DFT results

amorphous MoO3 with 4.1 OH per nm² (a model of molybdenum's native oxide), trimethoxy(propyl)silane adsorbed, 1.46 nm² cell, gas at 10 Pa by transition-state theory on HSE06-D3(BJ)//r²SCAN+rVV10 (remark: not checked against measurements; one patch of a glass that a learned potential made) → log10 of the equilibrium fractional coverage by the intact molecule, ignoring reactions (250 °C) -5.8
a-HfO2/a-InGaZn4O7 interface with a nearby oxygen vacancy, 5.4 Å into the amorphous HfO2 from interface 1, total charge +2, reaction: H in the O vacancy + H on a nearby anion → the vacancy + H2 by HISS + transition-state theory with a kT/h prefactor (remark: one path at one site in one model; not checked against measurements) → log10 of the zero-point-corrected forward rate per second (at 125 °C) -3.3, log10 of the zero-point-corrected forward rate per second (at 400 °C) 3.5, log10 of the zero-point-corrected reverse rate per second (at 125 °C) 8.5, log10 of the zero-point-corrected reverse rate per second (at 400 °C) 10.5
amorphous In-Ga-Zn-O (In:Ga:Zn = 4:2:3), O atom (neighbours Ga at 1.82 Å (which has 4 O), Ga at 1.96 Å (5 O), In at 2.09 Å (5 O)), defect-free, quenched sample 5 by r²SCAN ΔSCF (remark: not checked against measurements; a learned potential made the glass) → core-level O 1s binding-energy shift (relative to its element's mean in the defect-free film) 0.22 eV
aqueous species Al(HO2)(H2O)5²⁺, octahedral, singlet, ligand bound by 1 O, protonated at O; ligand, in any protonation state: peroxide by ωB97M-V/SMD//B3LYP-D4 with no outer waters → intrinsic atomic orbital charge on Al 1.54 e, intrinsic atomic orbital charge on the HO2 ligand -0.59 e, mean intrinsic atomic orbital charge per water ligand 0.21 e, intrinsic atomic orbital charge on the most positive H 0.458 e
Ni at the Σ5 symmetric tilt GB in bcc Mo with boundary plane (310) and tilt axis [001], 1.27 solute atoms per nm² by GGA-PBEsol (remark: the same calculation in r2SCAN missed its lab check) → segregation energy from its most stable site in bulk Mo (negative if bound) (most stable site) -0.72 eV
gaseous TeH(OSiMe3), name: hydrido(trimethylsiloxo)tellurium by r²SCAN-D4//ωB97X-D3(BJ) (remark: not checked against measurements) → vertical ionization energy 8.17 eV, adiabatic ionization energy 7.83 eV, adiabatic electron affinity 1.22 eV, anion vertical detachment energy 2.36 eV
beta-Si3N4 (space group P63/m), B on Si's site next to B on Si's site, in its lowest form at each charge by DD-r²SCAN (remark: the supercell may bias an open shell's anisotropy; not checked against measurements) → slope of the formation energy with tensile biaxial strain in the (001) plane (charge -1, Fermi level at the valence band top) 290 meV/%, slope of the formation energy with tensile strain under uniaxial stress along [100] (charge -1, Fermi level at the valence band top, minimum over orientations) 78 meV/%, slope of the formation energy with tensile strain under uniaxial stress along [100] (charge -1, Fermi level at the valence band top, maximum over orientations) 94 meV/%
Ni (space group Fm-3m), Cl migration by the interstitial mechanism, ferromagnetic, under 1 bar of Cl2, as if the solution stayed dilute and no compound formed by PBEsol + harmonic transition-state theory on rescaled RPBE geometries and vibrations (remark: not checked against measurements) → log10 of the permeability in atoms/(m s) (100 °C) -50.3, log10 of the permeability in atoms/(m s) (400 °C) -20.0, log10 of the permeability in atoms/(m s) (800 °C) -5.9
beta-ZrNiH (space group No. 63), r2SCAN structure, axes a < c < b by LAK + Boltzmann transport with a constant mean free path (remark: the same calculation in r2SCAN missed its lab check; so anisotropic that a polycrystal's value can lie far from the mean) → apparent carrier density from the size of the mean Hall coefficient at 295 K 11.9 ×10²² cm⁻³, Hall mobility at 295 K per nm of mean free path 0.494 cm²/(V s)
amorphous Si36N22C28H54 (SiCN:H, [H] = 39 at.%), reaction Si-H + HCl → Si-Cl + H2 of one molecule with one Si-H bond, at one 1.5 Å bond picked for a low transition state, with the attacked Si bonded to 1 H, 2 N and 1 C, and the leaving H to 1 Si, with the molecule beside it, before it reacts by r²SCAN+rVV10 (remark: the glass is a bond-switching model) → distance from the attacked Si to the leaving H 1.53 Å, distance from the attacked Si to the molecule's Cl 3.54 Å, distance from the molecule's Cl to the transferred H 1.37 Å, distance from the leaving H to the transferred H 1.19 Å
rutile GeO2 (space group No. 136), Si_O by HSE06 → distance from the Si atom to its nearest neighbour, O (charge +4) 1.73 Å, displacement of the Si atom from the lattice site (charge +4) 1.47 Å, distance from the Si atom to its nearest neighbour, O (charge +2) 1.75 Å, displacement of the Si atom from the lattice site (charge +2) 1.37 Å, distance from the Si atom to its nearest neighbour, O (charge 0) 1.83 Å, displacement of the Si atom from the lattice site (charge 0) 1.15 Å
wz-AlN with a cation-site B concentration of 8.33%, (0001) film at -1% biaxial strain, one quasi-random Al44B4N48 cell, lowest unconstrained path found for polarization reversal in 48 formula units by LDA (remark: not checked against measurements) → switching barrier 91.1 meV per formula unit
gaseous MoCpF2⁺, triplet, cation of: (cyclopentadienyl)difluoromolybdenum by ωB97X-D3(BJ) (remark: a ground state's spin is unsure) → zero-point energy 2.452 eV
amorphous In-Ga-Zn-O (In:Ga:Zn = 1:1:2), Ga atom (neighbours O at 1.81, 1.86 and 1.87 Å; nearest metal Ga at 2.88 Å; 1.53 Å from the defect) with the most spin in its sphere at an O vacancy (charge +1; the missing O was bonded to 2 Ga and 1 Zn; nearest metals Ga at 1.5 Å, Ga at 1.8 Å, Zn at 2.0 Å, In at 3.2 Å and Zn at 3.2 Å) by HSE06 on r²SCAN geometries (remark: not checked against measurements; a learned potential made the glass; the structure isn't a minimum in HSE06; this method's Ga and In couplings were 30 to 70% too small in two measured radicals; the isotropic part lacks core polarization; this form is never the stable one in HSE06) → isotropic ⁶⁹Ga hyperfine coupling 1188 MHz, principal ⁶⁹Ga hyperfine value (smallest in size) 1115 MHz, principal ⁶⁹Ga hyperfine value (middle in size) 1116 MHz, principal ⁶⁹Ga hyperfine value (largest in size) 1331 MHz
hydrogen-free a-SiOC containing 9 at.% carbon (Si42C10O64 cell), one triplet O2 molecule, at one cell's bottleneck, in a ring of 9 Si and 9 O atoms, centred 2.45 Å from the nearest atom of the undisturbed glass, closest contact O to O 2.53 Å by r²SCAN+rVV10 (remark: the glass is a bond-switching model; the search can miss sites where the gas takes an electron or reacts) → length of the hop over the barrier 5.3 Å, largest net move of an atom of the glass in the hop over the barrier 0.0 Å, barrier of that single hop from its shallower side (at coarser settings) 0.31 eV, barrier of that single hop from its deeper side (at coarser settings) 0.39 eV
dissociative attachment process e + PbH4 → H + PbH3⁻ in the gas phase by r²SCAN-D4//ωB97X-D3(BJ) (remark: not checked against measurements) → thermochemical threshold energy at 0 K 0.57 eV
the Σ29 (423)[11-2] symmetric tilt grain boundary in fluorite CoSi2 by PBEsol + Landauer transport (remark: the same calculation in r2SCAN missed its lab check on pure metals' clean boundaries) → specific resistance 1.74 fΩ m², mean electron reflection probability 58.8 %, Landauer conductance per area 0.3384 ×10¹⁵ S/m²
Si(110), with one H on each top Si atom, etch step (*Si)SiF3 + HF(g) → *SiH + SiF4(g) (HF breaking the last Si-Si back bond; once the site has reacted with 2 HF), 1.25 nm² cell by transition-state theory on rev-vdW-DF2//r²SCAN+rVV10 (remark: r2SCAN+rVV10 missed its lab check on barriers) → log10 of the rate of crossing the barrier in s⁻¹ (from the gas at 1 Torr, per free site, 25 °C) -19.4, log10 of the rate of crossing the barrier in s⁻¹ (from the gas at 1 Torr, per free site, 250 °C) -10.0, log10 of the rate of crossing the barrier in s⁻¹ (from the gas at 1 Torr, per free site, 600 °C) -4.9, log10 of the rate constant of crossing the barrier in s⁻¹ (from the adsorbed state, 25 °C) -13.1, log10 of the rate constant of crossing the barrier in s⁻¹ (from the adsorbed state, 250 °C) -2.7
tetragonal ZrO2, As_O by G₀W₀@r²SCAN + r²SCAN relaxation energies (remark: the host's gap may be too narrow; not converged with the cell's size; not checked against measurements) → transition level above valence band (+1/-1) 3.74 eV
gas-phase dissociative ionization e⁻ + AlMe(OSiMe3) → AlMe + OSiMe3⁺ (rearranged) + 2 e⁻ by ωB97M-V//ωB97X-D3(BJ) (remark: not checked against measurements) → thermochemical threshold energy at 0 K 10.01 eV
wz-GaN with a cation-site La concentration of 41.7%, stress-free, one quasi-random Ga28La20N48 cell, single domain by GGA-PBEsol (remark: not checked against measurements) → piezoelectric constant e33 1.37 C/m², piezoelectric constant e31 -0.91 C/m², piezoelectric constant e15 -0.70 C/m², piezoelectric constant e31,f of a clamped film -1.64 C/m²
5-layer stack of MoS2 in AbA CaC AcA CaC AcA stacking, sites lettered from the bottom, anions in capitals by LDA (remark: not checked against measurements) → valence band maximum relative to the vacuum above -5.438 eV, conduction band minimum relative to the vacuum above -4.634 eV
gaseous AsF3, name: arsenic trifluoride by B2GP-PLYP-D3(BJ)//ωB97X-D3(BJ) → vertical ionization energy 12.82 eV
rhombohedral Ga1 In1 O4 Zn1 (space group No. 160), Ag_Ga by r²SCAN with HSE06 band edges (remark: less sure for a partly filled d or f shell; the host's gap may be too narrow) → transition level above valence band (0/-1) 2.00 eV, transition level below conduction band (0/-1) 1.03 eV
gaseous MgF(NH2), name: amidofluoromagnesium by ωB97M-V without VV10//ωB97X-D3(BJ) (remark: not checked against measurements) → mean static electronic polarizability 4.61 Å³
a-InZnO (In:Zn = 1:3), O atom (of those within 4 Å) whose 1s level changes most at an O vacancy (charge +2) by r²SCAN with a full core hole (remark: such values missed their lab check; a learned potential made the glass; some sites include a lasting rearrangement of the glass) → onset of the O K-edge absorption (where the cross-section reaches 0.25 Mb, with 1 eV broadening, calibrated to ZnO's measured peak, mean over the 3 sites where it's bonded to 4 Zn) 531.43 eV, centroid of the O K-edge absorption (over 528 to 548 eV, with 1 eV broadening, calibrated to ZnO's measured peak, mean over 16 sites) 538.49 eV, centroid of the O K-edge absorption (over 528 to 548 eV, with 1 eV broadening, calibrated to ZnO's measured peak, lowest of 16 sites) 538.00 eV, centroid of the O K-edge absorption (over 528 to 548 eV, with 1 eV broadening, calibrated to ZnO's measured peak, highest of 16 sites) 538.92 eV, scatter (1σ) of the centroid of the O K-edge absorption (over 16 sites) 0.26 eV, centroid of the O K-edge absorption (over 528 to 548 eV, with 1 eV broadening, calibrated to ZnO's measured peak, mean over the 4 sites where it's bonded to 2 In and 2 Zn) 538.28 eV
amorphous In-Ga-Zn oxide (In:Ga:Zn = 2:2:1), O atom (of a hydroxyl; neighbours Ga at 1.96 Å (which has 5 O), In at 2.37 Å (5 O), In at 2.40 Å (6 O); H at 0.976 Å; 0.98 Å from the defect) at interstitial H (charge +1; as a hydroxyl; nearest metals Ga at 2.4 Å, In at 2.6 Å, In at 2.7 Å, In at 3.0 Å and Ga at 3.3 Å), 1 eV broadening, energy scale calibrated to ZnO's measured peak by r²SCAN with half a core hole (remark: such values missed their lab check; a learned potential made the glass; includes a lasting rearrangement of the glass) → peak energy of the O K-edge absorption (5th of 5 peaks) 545.9 eV
wz-Ga0.75Sc0.25N with a cation-site Lu concentration of 12.5%, stress-free, one quasi-random Ga30Sc12Lu6N48 cell by HSE06 (remark: not checked against measurements) → longitudinal sound speed along c at open circuit 6.33 km/s
a 4-layer stack of InSe in AbbA BccB CaaC BccB stacking, sites lettered from the bottom, anions in capitals by r²SCAN+rVV10 → spacing between the facing atomic planes of layers 1 and 2 (from the bottom) 3.124 Å, spacing between the facing atomic planes of layers 2 and 3 (from the bottom) 3.118 Å, spacing between the facing atomic planes of layers 3 and 4 (from the bottom) 3.124 Å
MoOBr4 (space group P-1) by r²SCAN+rVV10//rev-vdW-DF2 (remark: not checked against measurements; has imaginary modes) → formation energy (from solid Mo and O₂ gas and Br₂ gas) -1.09 eV/atom
amorphous In-Ga-Zn oxide (In:Ga:Zn = 4:1:1), O atom (bonded to 2 In and 1 Ga; 2.79 Å from the defect) at an O vacancy holding one H (charge +1; as H on metal; the missing O was bonded to 3 In and 1 Ga; nearest metals In at 2.2 Å, In at 2.2 Å, In at 2.3 Å, Ga at 2.4 Å and In at 3.1 Å) by HSE06 on r²SCAN geometries (remark: such values missed their lab check; a learned potential made the glass) → quadrupole coupling C_Q of ¹⁷O 4.78 MHz
gaseous MoO(NH2)2, name: diamidooxomolybdenum by PBE0-D3(BJ)//ωB97X-D3(BJ) (remark: a ground state's spin is unsure) → electronic energy of the triplet relative to the singlet -0.11 eV